Calculations on Ti4CuNi (space group P4/mmm) with MACE-MPA-0 (machine-learned potential) yield a softest optical mode frequency at q = 0 (negative if unstable) of 109.1 1/cm.

Calculations on C6F8O4 (space group P-1) with rVV10 yield a softest optical mode frequency at q = 0 (negative if unstable) of 49.65 1/cm.

With hybrid DFT (HSE06), we obtain for NiTlS (space group C2/m) (remark: doubtful: it relaxed to a cell whose proportions differ from the given one's by over 8%) a softest optical mode frequency at q = 0 (negative if unstable) of 36.87 1/cm.

With Stillinger-Weber (force field), we obtain for CdZn7S6Se2 (space group P3m1) a softest optical mode frequency at q = 0 (negative if unstable) of 31.39 1/cm.